Simulation summary

reaction Ru(chd)(CO)3* + O* → Ru(CO)3* + cyclo[CH(O)CH2CH2CHCHCH]* on Ru(10-15) precovered with 5.9 O per nm², 1.69 nm² cell, chd: 1,3-cyclohexadiene by harmonic transition-state theory on optB88-vdW//rev-vdW-DF2 (remark: the same calculation in rev-vdW-DF2 missed its lab check on clean surfaces' barriers; a ligand is bound by another atom than usual; the layer rearranges into a higher form than its reference, and a lower one may exist; an adsorbed state may be short-lived; the barrier may be far too high, as the path may not begin at the reactant's lowest pose; the search may have missed a lower arrangement of the layer; only an estimate, as no saddle converged; may be too fast, as any rise to the separated fragments isn't counted) => log10 of the forward rate constant in s⁻¹ (200 °C, per site at unit coverages) -7.3, log10 of the forward rate constant in s⁻¹ (300 °C, per site at unit coverages) -3.5, log10 of the forward rate constant in s⁻¹ (400 °C, per site at unit coverages) -0.9
ZnTe:I (F-43m, N_I = 2.8×10²⁰ cm⁻³, 1.56% of Te sites), periodic dopants (q = 0), undoped r2SCAN+rVV10 cell by r²SCAN (remark: the same calculation in HSE06 missed its lab check) => change from spin-orbit coupling in the optical effective mass (undoped host with as many electrons in rigid bands) 1 %
ordered Hf0.5Zr0.5O2 (space group Pc), Zr-site Al neighboring H at an interstitial site, polar orthorhombic phase, Hf and Zr in alternate (001) planes, charge +1, spin 1/2, about C1 symmetry, nucleus: Hf with 7 O at 2.05 to 2.27 Å, 2.11 Å from the atom with the most spin by PBEsol on HSE06 geometries (remark: a lower, rearranged state exists; the isotropic part lacks core polarization) => isotropic ¹⁷⁷Hf hyperfine coupling a -10.8 MHz, axial ¹⁷⁷Hf hyperfine coupling b (A∥ = a + 2b) -0.16 MHz
aqueous cleavage of the Ge-O bond of GeH2(GeH3)-OH (a cluster model of germanium) by F⁻, 3 additional explicit water molecules, 1 M etchant, associative mechanism by r2SCAN-D4/SMD//B3LYP-D4 (remark: this method missed its lab check; the change with temperature is unreliable; rough, as its top isn't a saddle) => log10 of the Eyring rate per bond in s⁻¹ (80 °C, 1 mol/L of etchant) -0.2
atom of titanium replacing aluminum at the coincidence interface joining the (111) face of Al3Sc to the (0001) face of ruthenium, 1 solute per 0.87 nm², 3:13 surface unit cell match, twist angle 16.1°, Ru strain 2.7% and 2.7% by RPBE (remark: the same calculation in r2SCAN missed its lab check; an idealized interface, with no sites tried inside the Ru; the conductor would break within itself first) => Rice-Wang change in the work of separation per solute atom (negative if embrittling) (solute on the Al3Sc fracture surface) 0.53 eV
P on Si's site with added H near the interface of nitrided SiO2 on the polar faces of 4H-SiC, interface 1 of nitrided SiO2 on Si-face 4H-SiC (0001), 3.3 Å into the 4H-SiC by TASK (remark: one site in one model; the passivant doesn't stay bonded at the defect; the same calculation in HSE06 missed its lab check) => transition level above valence band of 4H-SiC (+1/0) 1.24 eV
c-In2O3, O-site N, charge +2, spin 1/2, about C1 symmetry, nucleus: O with 4 In at 2.16 to 2.23 Å, 2.71 Å from the atom with the most spin by HSE => net p spin on the atom (in its PAW sphere) 0.038 electrons
gas-phase protolysis ScCp2Cl + HBr → ScCp2Br + HCl by collision-limit rate theory on PBE0-D3(BJ)//ωB97X-D3(BJ) (remark: the same calculation in ωB97M-V missed its lab check on rates; no saddle was found, and the real rate may be far lower) => log10 of an upper bound on the rate constant in cm³ molecule⁻¹ s⁻¹ (100 °C, high-pressure limit) -9.6, log10 of an upper bound on the rate constant in cm³ molecule⁻¹ s⁻¹ (200 °C, high-pressure limit) -9.6, log10 of an upper bound on the rate constant in cm³ molecule⁻¹ s⁻¹ (300 °C, high-pressure limit) -9.7, log10 of an upper bound on the rate constant in cm³ molecule⁻¹ s⁻¹ (400 °C, high-pressure limit) -9.7